DFT results

- GaCl2 + rearranged NSi2H6⁺ + 2e⁻ channel in the electron ionization of gas-phase GaCl2(NSi2H6): r2SCAN-D4//ωB97X-D3(BJ) (remark: not checked against measurements) thermochemical threshold at 0 K 9.66 eV
- magnesium oxide, Mg-site Cr, 1 × 10^20 defects per cm^3, each with charge +1 and 3 unpaired electrons, no phonon scattering by free carriers: r2SCAN + T-matrix and Boltzmann transport (remark: this method missed its lab check on dopants that give free carriers; leaves out scattering by the defect's spin or reorientation) avg. phonon-defect scattering rate (ΔM only, f = 2 THz) 0.13 ns⁻¹, avg. phonon-defect scattering rate (ΔM only, f = 3 THz) 0.88 ns⁻¹, avg. phonon-defect scattering rate (ΔM only, f = 4 THz) 4.2 ns⁻¹, avg. phonon-defect scattering rate (ΔM only, f = 6 THz) 87 ns⁻¹, avg. phonon-defect scattering rate (ΔM only, f = 8 THz) 46 ns⁻¹, avg. phonon-defect scattering rate (ΔM only, f = 12 THz) 16 ns⁻¹
- Y-substituted wurtzite AlN (8.33% cation-site substitution), (0001) film, +2% biaxial strain, one Al44Y4N48 SQS, single-domain: DFT-r2SCAN (remark: not checked against measurements) C11 327 GPa, C12 114 GPa, C13 108 GPa, C33 284 GPa, C44 118 GPa
- CHCC(O)CCHCHC(a) → CCHCHCC(C)O(a) + CH(a) on the iridium (111) surface: harmonic transition-state theory on RPBE//rev-vdW-DF2 log10(kf/s⁻¹) at 200 °C 0.1, log10(kf/s⁻¹) at 300 °C 2.4, log10(kf/s⁻¹) at 400 °C 4.0, log10 kb (s⁻¹ per site, unit coverages) at 300 °C -1.3
- Ni2ZrSn (Fm-3m), r2SCAN structure: HSE06 + Boltzmann transport with a constant mean free path (remark: not checked against measurements) relative resistivity change in a transverse magnetic field (orbital effect, averaged over three axes, B times mean free path of 100 T nm) 0.70 %, relative resistivity change in a transverse magnetic field (orbital effect, averaged over three axes, B times mean free path of 1000 T nm) 44 %, orbital Δρ/ρ (B ∥ I, three-axis average, Bℓ = 100 T nm) 0.14 %, orbital Δρ/ρ (B ∥ I, three-axis average, Bℓ = 1000 T nm) 2.1 %
- gaseous Ir(EtCp)(CO), name: carbonyl(ethylcyclopentadienyl)iridium: binary-encounter-Bethe (BEB) theory on Hartree-Fock orbitals with an ωB97M-V threshold (remark: not checked against measurements; Hartree-Fock's electronic state may differ from DFT's; a ground state's spin is unsure) total electron ionization cross section at 8 eV 0.209 Å², total electron ionization cross section at 10 eV 0.852 Å², total electron ionization cross section at 12 eV 1.90 Å², total electron ionization cross section at 15 eV 3.99 Å², total electron ionization cross section at 20 eV 8.58 Å², total electron ionization cross section at 30 eV 15.9 Å²
- dissociative ionization of gas-phase AlClBr2 by electron impact to give AlBr2⁺ + Cl + 2e⁻: r2SCAN-D4//ωB97X-D3(BJ) (remark: not checked against measurements) thermochemical threshold at 0 K 12.47 eV
- clean (111) facet of Cu, HfCl4 adsorbed on a full inhibitor layer of 2,2,6,6-tetramethyl-3,5-heptanedione (enol) (bound by Hthd → C11H19O2* + ½ H2; 1.3 per nm²), less one molecule per cell,, surface cell area 1.48 nm²: r2SCAN+rVV10 (remark: not checked against measurements) energy of molecular adsorption, with negative values meaning bound -1.51 eV
- amorphous AlOF model, reaction AlBr3* → Al vacancy + AlBr3(g) at a top Al atom (originally bonded to 4 F and 2 O), restructured surface, 1.39 nm² supercell: HSE06-D3(BJ)//r2SCAN+rVV10 (remark: not checked against measurements; a state may be metastable; one site of one small amorphous model) energy required for desorption of the etch product 4.59 eV
- amorphous Al2O3 with 7.2 OH/nm², inhibitor layer of butylsilane (bound by SiH3(nBu) + H* → SiC4H11* + H2), 1.11 nm² surface unit cell, packing density 0.9 molecules/nm²: r2SCAN+rVV10 (remark: one patch of a glass that a learned potential made; sensitive to the site; the slab has a lower form) fraction of surface area covered by the molecules' vdW spheres 0.33, widest opening diameter 7.0 Å, average adsorbate height above the surface (to the top atom of each molecule) 3.0 Å
- interstitial C near the interface of SiO2 on 4H-SiC(11-20), 6.4 Å into the 4H-SiC from interface 1, bonded to 1 C + 2 Si at charge +2, bonded to 1 C + 3 Si at charge -2: TASK (remark: one site in one model; shallow levels aren't counted) equilibrium charge state for EF = E_VBM of 4H-SiC 2 e, equilibrium defect charge with EF aligned to the bottom of the conduction band of 4H-SiC -2 e
- reaction CH3OH* + Cl* → CH3O* + HCl* on the Ru(0001) surface: harmonic transition-state theory on rev-vdW-DF2 (remark: this method missed its lab check on barriers; only an estimate, as no saddle converged) log10 k_fwd (s⁻¹ per site, unit coverages) at 200 °C -0.6, log10 k_fwd (s⁻¹ per site, unit coverages) at 300 °C 1.9, log10 k_fwd (s⁻¹ per site, unit coverages) at 400 °C 3.6, log10 kb (s⁻¹ per site, unit coverages) at 300 °C 11.6